(001)-oriented monoclinic HfO₂ with an aminated surface of 3.8 NH₂ bridges and 3.8 OH bridges per nm², MoCl5 adsorbed, 10 Pa gas pressure, 1.06 nm² cell; transition-state theory on HSE06-D3(BJ)//r²SCAN+rVV10 (remark: not checked against measurements; the adsorbed molecule has a nearly broken bond; the slab has a lower form); log10 of the equilibrium fractional coverage by the intact molecule at 250 °C, ignoring reactions: 0.0